DFT results

At the optB86b-vdW on r²SCAN geometries level, Ga_i migration in trinickel silicide (Ni3Si) (space group Pm-3m) (remark: not checked against measurements) shows a migration energy in the (010) plane of 0.89 eV, a barrier to long-range 3D migration of 1.35 eV and a dissolution energy of Ga at the rate-limiting saddle point (reference: bulk gallium) of 4.04 eV.
According to rev-vdW-DF2, chd adsorbed on Ru(0001) precovered with 2.9 PF3 per nm² (1.02 nm² cell, chd: 1,3-cyclohexadiene) (remark: this method missed its lab check on clean surfaces) has an adsorption energy ΔE_ads (exothermic negative) of -2.44 eV and a weakening of adsorption relative to the clean surface (positive if weaker) of 0.04 eV.
According to hybrid DFT (HSE06), C on Ge's site next to a vacancy of Ge in diamond-cubic Ge (space group Fd-3m) (at the measured lattice, charge -1, spin 1/2, about Cs symmetry, nucleus: Ge with 4 Ge at 2.44 to 2.48 Å, 3.55 Å from the atom with the most spin, mean of 2 alike) (remark: sensitive to the k-mesh) has an atomic spin population (Voronoi partitioning) of 0.044 electrons, a s contribution to the site's PAW-sphere spin magnetisation of 0.005 electrons, a p-projected spin magnetization within the atom's PAW sphere of 0.026 electrons and a Nd↑ − Nd↓ in the atom's PAW sphere of 0.001 electrons.
According to DFT (r2SCAN), the recoil ejection of O from the surface of amorphous Al2O3 bearing F, in a rearranged configuration (primary knock-on atom O, 2.28 Å deeper than the outermost atom, 2 O–Al bonds to the slab, directed along the normal toward vacuum, 1.11 nm² cell, 0 K) (remark: not checked against measurements; a learned potential made the glass) has an energy to remove a neutral O atom to infinity without relaxation of 9.20 eV.
At the rev-vdW-DF2 level, subsurface interstitial Cl in the TiN(100) slab (1.4 Cl nm⁻², minimum-energy site for 2.15 Å ≤ depth ≤ 4.3 Å) shows a lowest of the three Cl normal-mode frequencies in a rigid host of 393 1/cm, a Cl local vibrational mode (LVM) frequency, middle of three, host frozen of 397 1/cm and a Cl local vibrational mode (LVM) frequency, highest of three, host frozen of 547 1/cm.
According to rev-vdW-DF2, SiI2 adsorbed on Si-terminated Mo3Si(110) precovered with 14.8 F per nm² (1.35 nm² cell) (remark: the surface itself rearranges; the layer has a lower arrangement that the search missed; may include a further rebuilding of the surface) has a q_Bader(ads) of 0.27 e, a change in surface work function after adsorption of -0.33 eV and a highest adsorbate normal-mode frequency (harmonic approximation) of 379 1/cm.
According to DFT (r2SCAN), vacancy-mediated migration of Be in titanium trialuminide (TiAl3) (space group I4/mmm) (substituting for Al, as a complex with a vacant Al site) (remark: in the lowest pair an atom of Ti has filled the Al vacancy and left its own site empty) has a Q_Bader(Be), lowest-energy state of 0.03 e, a local magnetic moment on Be in the most stable configuration of 0 Bohr magnetons, a relaxation volume Ω_rel of the lowest-energy state of -7.9 Å³, a closest Be-Al contact in the lowest-energy structure of 2.55 Å and a closest Be-Ti contact in the lowest-energy structure of 2.78 Å.
According to DFT (LDA), Ruddlesden-Popper Sr4Zr3O10 ((001) film at +2% biaxial strain, space group P21/c, the ideal Ruddlesden-Popper cell's axes a ≤ b) (remark: not checked against measurements; the Ruddlesden-Popper cell can't hold tilts that may lower it) has a unit-cell edge length a of 4.147 Å, a lattice parameter b of 4.147 Å, a cell length c of 28.254 Å, a formula-unit volume of 242.89 Å³, a ⟨B–X–B⟩ angle (B = octahedral cation, X = bridging anion) of 156.6 deg and a largest deviation of α, β or γ from 90° of 0.4 deg.
According to DFT-PBEsol, Co_i migration in rutile stannic oxide (space group P42/mnm) (path: the lowest for long-range travel along one line, charge +3) (remark: a change of spin could lower the barrier; the supercell may bias an open shell's anisotropy; not checked against measurements) has a dE_m/dε for in-plane biaxial strain, (001) plane (ε > 0 in tension) of -64 meV/% and a strain coefficient of the migration energy under uniaxial tension along [100] of -12 meV/%.
At the B3LYP-D4/C-PCM level, the reaction in which the F⁻ anion, accompanied by the NH4⁺ cation, splits the Si–C bond of Si(OSiH3)(OH)2–CH3 (a cluster model of a low-dielectric-constant organosilicate) in water (associative reaction path, 1 M etchant as a preformed complex, 3 added explicit waters) (remark: this method missed its lab check) shows a G(top) − G(bottom) at 25 °C for the two points that set the ωB97M-V barrier of 192.8 kJ/mol.
According to hybrid DFT (HSE06), an ordinary C–C bond carrying an added N atom near the interface of SiO2 on the polar surfaces of 4H-SiC (model 4) (at a depth of 1.1 Å in 4H-SiC, measured from interface 1 between its Si face (0001) and SiO2) (remark: one site in one model; the passivant doesn't stay bonded at the defect; the defect moves or rebonds away from this site; this method missed its lab check) has an isotropic C-13 hyperfine parameter of the atom with the largest spin population, charge 0 of 269.0 MHz.
At the harmonic transition-state theory on RPBE//rev-vdW-DF2 level, SiHCl3* → SiHCl2* + Cl* on F-precovered, Si-terminated tetragonal WSi2(112) (14.5 F/nm²) (1.24 nm² of surface per periodic cell) (remark: the layer has a lower arrangement that the search missed; the surface itself rearranges; counts from the reactant's rearranged layer; the top may be too high, as its layer is in a higher form than the reactant's; may include a further rebuilding of the surface; only an estimate, as no saddle converged) shows a log10(sr) at 300 °C, with sr the reactive sticking coefficient without blocking by the layer of -29.2.
According to DFT (r2SCAN), CuAl2 (space group I4/mcm) (C16 structure, in shear on (110) along [001], other stresses relaxed) has a stored elastic energy under 1.4% shear deformation of 0.3 meV per atom, a stored elastic energy under 3.5% shear deformation of 2.0 meV per atom, a stored elastic energy under 7% shear deformation of 6.9 meV per atom, a stored elastic energy under 10.5% shear deformation of 13.7 meV per atom, a stored elastic energy under 14% shear deformation of 25.1 meV per atom and a stored elastic energy under 17.5% shear deformation of 41.6 meV per atom.
At the r²SCAN-D4//ωB97X-D3(BJ) level, a ligand-exchange intermediate for ScCl3(g) + Ga(CH3)3(g) → Sc(CH3)Cl2(g) + Ga(CH3)2Cl(g) (S = 0, new bonds formed and old bonds not yet broken) (remark: not checked against measurements) shows a H(298 K) − ΣH(free reactants, 298 K) of -125.5 kJ/mol.
According to PBEsol ΔSCF on r²SCAN+rVV10 geometries, a C atom (in C2H5; bonded to 2 H and C, and to Si of the surface; one of 3 alike) of reacted AlEt3 (split into Al (on N) and 3 × C2H5 (on Si)) on bare (0001) face of beta-Si3N4 (adsorbed at an areal density of 0.67/nm²) (remark: not checked against measurements; the surface is metastable, as it has a lower form; other products may be lower) has a core-level shift (CLS) of C 1s relative to carbon bonded to 2 H, one C and one Al in the free AlEt3 molecule of 0.30 eV.
According to r²SCAN+rVV10//rev-vdW-DF2, adsorbed CH3CHCHN(CH3)CH3 on Ni–Si-terminated NiSi(010) (lattice constants ordered b < a < c) (remark: the same calculation in rev-vdW-DF2 missed its lab check) has an adsorption energy ΔE_ads (exothermic negative) of -2.39 eV and a formation energy w.r.t. CH4(g) + NH3(g) + H2(g) of 3.26 eV.